Simulation summary

Within HSE06, Na2HgI4 (space group P-4m2) is found to have a volume per atom of 45.5 Å³ per atom.

AlSiP (space group Imm2) was studied in HSE06, of the electrons alone, at long wavelengths, where its refractive index anisotropy (Δn) equals 0.092 and its optical refractive index equals 3.000.

CrSCl (space group F-43m) was studied in r2SCAN+rVV10, where its volume per atom equals 20.0 Å³ per atom.

SCl4 (space group Cmmm) was studied in r2SCAN+rVV10, where its net magnetic moment μ equals 0.00 μB per atom.

La3Pd2Al7 (space group R-3m) was studied in PBEsol, where its net magnetic moment μ equals 0.00 μB per atom.

Within r2SCAN, SiOS (space group Cmc2_1) is found to have a mass density of 2.17 g cm⁻³, an energy relative to competing phases of 38 meV/atom and a cohesive energy of 5.34 eV/atom.

Within r2SCAN, CaCdH (space group P4/nmm) is found to have a net magnetic moment μ of 0.00 μB per atom.

MgTeO4 (space group P21/c) was studied in r2SCAN, averaged at 300 K, where its direction-averaged hole mass equals 1.968 m₀.

Within r2SCAN+D4, Ga3AsSe2 (space group P3m1) is found to have a DOS effective mass of electrons mde of 0.12 m₀, a smallest vertical gap to the next band up among states near the conduction band edge of 1.15 eV, an electron effective mass in the lightest direction of 0.11 m₀, an electron effective mass in the heaviest direction of 0.14 m₀, an energy separation to the next conduction band at the CBM of 1.25 eV and a valence-band DOS effective mass of 0.74 m₀.

Within PBEsol, Y2TcH6 (space group Fm-3m) is found to have a volume per atom of 9.7 Å³ per atom.

Within r2SCAN with independent particles and HSE06's gap, where absorption reaches 1 per μm, CaBeB2O5 (space group I-4) (gap: HSE06, wavelength: 589, thickness: 500) (remark: by direct transitions alone, 0.86 eV above the indirect gap) is found to have a threshold energy hν for an absorption coefficient of 1 per micron of 6.72 eV.

Within r2SCAN, Bi2SeCl (space group R-3m) is found to have a best-axis power factor S²σ at optimal hole doping at 300 K for a relaxation time of 10 fs of 19.9 μW/(cm K²), an n-type conductivity mass at 300 K and a doping level of 10²⁰ cm⁻³ of 0.56 m₀, a p-type conductivity mass at 300 K and a doping level of 10²⁰ cm⁻³ of 0.39 m₀, a two-signed Seebeck coefficient at 300 K of -22 μV K⁻¹ and a complexity factor (n-type, 10²⁰ carriers/cm³, 300 K) of 6.2.